Simulation summary

amorphous InGaZnO4 of low density (5.24 g/cm³), Zn atom (bonded to 4 O; 2.61 Å from the defect) at an O vacancy (charge 0; the missing O was bonded to 1 In, 1 Ga and 1 Zn; nearest metals Zn at 1.6 Å, Ga at 1.8 Å, In at 2.5 Å, Zn at 2.6 Å and In at 3.1 Å); r2SCAN (remark: not checked against measurements; a learned potential made the glass; with the core hole its sign may differ); initial-state ΔBE(Zn 1s) vs. the Zn mean in the defect-free film -0.48 eV; initial-state contribution to the Zn 1s binding energy shift, referenced to the same atom with no defect present -0.53 eV